Calculations on the reaction N-H* + N-Ti(OiPr)3* → (N)2Ti(OiPr)2* + iPrOH (later ligand exchange; following N-H* + Ti(OiPr)4 → N-Ti(OiPr)3* + iPrOH; the grafted Ti is bonded to one NH of the surface) on β-Si3N4(0001) terminated with 6.0 NH2 and 6.0 NH groups per nm² (slab area 1.50 nm² per cell) with r2SCAN+rVV10 yield a TS bond length of the new H-O bond of 1.02 Å, a TS bond length of the new Ti-N bond of 2.15 Å, a TS bond length of the scissile N-H bond of 1.58 Å and a TS bond length of the scissile Ti-O bond of 2.58 Å.

Calculations on the reaction O-H* + O-Y(OH)2* → (O)2Y(OH)* + H2O (condensation; following O-H* + YCp3 → O-Y(C5H5)2* + CpH and then O-Y(C5H5)2* + H2O → O-Y(C5H5)(OH)* + CpH and then O-Y(C5H5)(OH)* + H2O → O-Y(OH)2* + CpH; the grafted Y is bonded to one O and two OH of the surface) on (0001) surface of α-Al2O3, hydroxylated with 15.3 bridging OH per nm² (slab area 1.37 nm² per cell) with r2SCAN+rVV10 yield a TS bond length of the new H-O bond of 1.13 Å, a TS bond length of the scissile O-H bond of 1.34 Å, a TS bond length of the scissile Y-O bond of 2.33 Å and a TS imaginary frequency (lower bound) of 322 1/cm.